First-principles data

We ran HSE06 hybrid DFT on an O vacancy with 2 Al in place of 2 Hf beside it near the interface of monoclinic HfO2(001) on amorphous SiO2 (0.2 Å into the monoclinic HfO2 from interface 1) (remark: one site in one model; includes a wider rearrangement of the stack; this method missed its lab check) and found that its transition level above valence band of monoclinic HfO2 (-1/-2) is 4.34 eV.